Computed values

[r2SCAN] Cs5Mo4O13(OH)3 (P1): net magnetic moment μ = 0.0 Bohr magnetons per atom
[r2SCAN] WO3 (P31m): net magnetic moment μ = 0.0 Bohr magnetons per atom
[r2SCAN+rVV10] Ce2N2Po (C2/m): net magnetic moment μ = 0.0 Bohr magnetons per atom
[r2SCAN] RhInSn (Fmmm): net magnetic moment μ = 0.0 Bohr magnetons per atom
[r2SCAN] ZrO2 (P42/nmc): net magnetic moment μ = 0.0 Bohr magnetons per atom
[r2SCAN+rVV10] ordered Li2Hg0.25Cd0.75Cl4 (Pmmm): net magnetic moment μ = 0.0 Bohr magnetons per atom
[r2SCAN] Ca2(PO4)Br (Pbcm): net magnetic moment μ = 0.0 Bohr magnetons per atom
[r2SCAN] Sc2Hf (Cmcm): net magnetic moment μ = 0.2 Bohr magnetons per atom
[r2SCAN+rVV10] Li3AlS3 (C2/c): net magnetic moment μ = 0.0 Bohr magnetons per atom
[r2SCAN+rVV10] LaSnI (P-3m1): net magnetic moment μ = 0.0 Bohr magnetons per atom
[r2SCAN+rVV10] ordered Cd0.2Zn0.8Cl2 (P4_2/n): net magnetic moment μ = 0.0 Bohr magnetons per atom
[r2SCAN] Ba2CaH6 (I4/mmm): net magnetic moment μ = 0.0 Bohr magnetons per atom
[r2SCAN+rVV10] Rb2LiPS4 (P4_2/nnm): net magnetic moment μ = 0.0 Bohr magnetons per atom
[r2SCAN+rVV10] AgGeIO6 (P312): net magnetic moment μ = 0.0 Bohr magnetons per atom
[r2SCAN+rVV10] ordered Ba0.5Ca0.5Te (R-3m): net magnetic moment μ = 0.0 Bohr magnetons per atom
[r2SCAN+rVV10] Ta3N4H (R-3m): net magnetic moment μ = 0.0 Bohr magnetons per atom
[HSE06+D3] PbBrF (P4/nmm): net magnetic moment μ = 0.0 Bohr magnetons per atom
[r2SCAN+rVV10] Ba(OH)2 (Pnma): net magnetic moment μ = 0.0 Bohr magnetons per atom
[r2SCAN] ZnAl8As9 (I-4m2): net magnetic moment μ = 0.0 Bohr magnetons per atom
[r2SCAN] MgBH (R-3m): net magnetic moment μ = 0.0 Bohr magnetons per atom
[r2SCAN] hexagonal UPt3: net magnetic moment μ = 0.5 Bohr magnetons per atom
[r2SCAN+rVV10] Lu2MgTe4 (Fd-3m): net magnetic moment μ = 0.0 Bohr magnetons per atom
[r2SCAN+rVV10] BaMgZnCl6 (Pc): net magnetic moment μ = 0.0 Bohr magnetons per atom
[r2SCAN] NaLaS2 (P2/m): net magnetic moment μ = 0.0 Bohr magnetons per atom
[r2SCAN+rVV10] ThNF (R-3m): net magnetic moment μ = 0.0 Bohr magnetons per atom
[r2SCAN] ZnCN2 (I-42d): net magnetic moment μ = 0.0 Bohr magnetons per atom
[r2SCAN+rVV10] MgH2F4 (Pnnm): net magnetic moment μ = 0.0 Bohr magnetons per atom
[r2SCAN] ZnSO4 (I-4): net magnetic moment μ = 0.0 Bohr magnetons per atom
[PBE] CsPtPb4 (P4/nbm): net magnetic moment μ = 0.0 Bohr magnetons per atom
[r2SCAN] Sr2SiS4 (P2_1/m): net magnetic moment μ = 0.0 Bohr magnetons per atom
[r2SCAN+rVV10] brucite Mg(OH)2 (P-3m1): net magnetic moment μ = 0.0 Bohr magnetons per atom
[r2SCAN] Hf2NbN3 (P-3m1): net magnetic moment μ = 0.0 Bohr magnetons per atom